Te on the Se site (Te_Se) (site 1 of 3) in ordered CdS0.25Se0.75 (Cm) (on 1 of 12 sublattice sites) was studied in GGA-PBEsol, where its a equals 15.79 Å, its b equals 4.274 Å, its lattice parameter c equals 7.404 Å, its doped-site bond distance d_avg, averaged over the 4 nearest neighbours equals 2.758 Å and its lattice volume change on a per-atom basis equals 1.274 %. Ga2PSb (Pmn21) was studied in SevenNet-l3i5 (machine-learned potential), where its volume equals 24.8 A^3/atom.